Calculated properties

Ta cluster with 3 atoms on Co(0001), lowest flat-lying form by RPBE → d_min(Ta-Ta) in the cluster 2.84 Å, minimum distance to surface Co atoms 2.35 Å, sum of the Bader charges of the cluster atoms 1.53 e, net Hirshfeld spin moment of the cluster 0.3 Bohr magnetons, adhesion energy relative to the free cluster frozen in its supported geometry (positive = bound) 10.87 eV
Ta_6 cluster on 1L-WS2, lowest heaped or upright form by r²SCAN+rVV10 (remark: the program warned about an electronic state) → d_min(Ta-Ta) in the cluster 2.59 Å, minimum distance to surface S atoms 2.42 Å, sum of the Bader charges of the cluster atoms 2.25 e, net Hirshfeld spin moment of the cluster 1.5 Bohr magnetons, adhesion energy relative to the free cluster frozen in its supported geometry (positive = bound) 6.55 eV
Ta cluster with 5 atoms on Cu(100), lowest heaped or upright form by r²SCAN+rVV10 → d_min(Ta-Ta) in the cluster 2.54 Å, minimum distance to surface Cu atoms 2.57 Å, sum of the Bader charges of the cluster atoms 1.65 e, net Hirshfeld spin moment of the cluster 0.0 Bohr magnetons, adhesion energy relative to the free cluster frozen in its supported geometry (positive = bound) 11.61 eV
cluster of 3 Ta atoms on the bare TiN(100) surface, lowest flat-lying form by r²SCAN+rVV10 → d_min(Ta-Ta) in the cluster 2.52 Å, minimum distance to surface N atoms 2.01 Å, sum of the Bader charges of the cluster atoms 0.56 e, net Hirshfeld spin moment of the cluster 1.6 Bohr magnetons, adhesion energy relative to the free cluster frozen in its supported geometry (positive = bound) 8.86 eV
5-atom Ta cluster on bare θ-TaN(0001), ending in Ta, lowest flat-lying form by DFT (PBEsol) → d_min(Ta-Ta) in the cluster 2.61 Å, minimum distance to surface Ta atoms 2.68 Å, sum of the Bader charges of the cluster atoms -0.55 e, net Hirshfeld spin moment of the cluster 0.0 Bohr magnetons, adhesion energy relative to the free cluster frozen in its supported geometry (positive = bound) 20.95 eV
a 2-atom Ta cluster on bare β-Mo2N(001), lowest flat-lying form by DFT (PBEsol) → d_min(Ta-Ta) in the cluster 2.71 Å, minimum distance to surface N atoms 1.97 Å, sum of the Bader charges of the cluster atoms 0.72 e, net Hirshfeld spin moment of the cluster 0.0 Bohr magnetons, adhesion energy relative to the free cluster frozen in its supported geometry (positive = bound) 11.02 eV
Ta cluster (n = 6) deposited on α-cristobalite SiO2(101) with 4.9 Q³ (single) silanols per nm², lowest heaped or upright form by r²SCAN+rVV10 (remark: may include a change of the surface itself) → d_min(Ta-Ta) in the cluster 2.53 Å, minimum distance to surface O atoms 2.12 Å, sum of the Bader charges of the cluster atoms 1.16 e, net Hirshfeld spin moment of the cluster 0.1 Bohr magnetons, adhesion energy relative to the free cluster frozen in its supported geometry (positive = bound) 3.19 eV
cluster of 4 Ta atoms on the bare AlN(10-10) surface, lowest heaped or upright form by r²SCAN+rVV10 → d_min(Ta-Ta) in the cluster 2.44 Å, minimum distance to surface N atoms 2.06 Å, sum of the Bader charges of the cluster atoms 0.31 e, net Hirshfeld spin moment of the cluster 1.6 Bohr magnetons, adhesion energy relative to the free cluster frozen in its supported geometry (positive = bound) 8.00 eV
Ta_4/m-HfO2(-111) (clean surface), lowest heaped or upright form by r²SCAN+rVV10 → d_min(Ta-Ta) in the cluster 2.55 Å, minimum distance to surface O atoms 2.12 Å, sum of the Bader charges of the cluster atoms 0.98 e, net Hirshfeld spin moment of the cluster 0.2 Bohr magnetons, adhesion energy relative to the free cluster frozen in its supported geometry (positive = bound) 7.27 eV
cluster of 3 Ta atoms on the bare RuO2(110) surface, lowest form found, including any reaction with the surface by DFT (PBEsol) (remark: an atom lies within the surface; it reacts with the surface, and a lower structure may well be missing; the slab's magnetism may be an artefact) → d_min(Ta-Ta) in the cluster 3.01 Å, minimum distance to surface O atoms 1.81 Å, sum of the Bader charges of the cluster atoms 7.33 e, net Hirshfeld spin moment of the cluster 0.0 Bohr magnetons, adhesion energy relative to the free cluster frozen in its supported geometry (positive = bound) 30.74 eV
Ta_5 cluster on 1L-WSe2, lowest heaped or upright form by r²SCAN+rVV10 (remark: the program warned about an electronic state) → d_min(Ta-Ta) in the cluster 2.47 Å, minimum distance to surface Se atoms 2.58 Å, sum of the Bader charges of the cluster atoms 1.52 e, net Hirshfeld spin moment of the cluster 0.7 Bohr magnetons, adhesion energy relative to the free cluster frozen in its supported geometry (positive = bound) 3.42 eV